Calculated properties

r2SCAN+rVV10 predicts that the 180° domain boundary on (10-10) in wurtzite CdSe (the zigzag inversion boundary IDB*, at -3% biaxial strain across the polar axis) has an avg. Cd bond length, mid-domain of 2.618 Å, a d_mean(Cd) at the domain wall of 2.615 Å and an average Cd bond length at the saddle point of domain-wall motion of 2.595 Å.